Computed values

Task: estimate the r2SCAN+rVV10//rev-vdW-DF2 result for CH₂CHCO on Ru(0001) (remark: the same calculation in rev-vdW-DF2 missed its lab check; some starts fell apart, so it may be short-lived).
Answer: E_form (ref. CH₄(g), H₂O(g), H₂(g)) 2.61 eV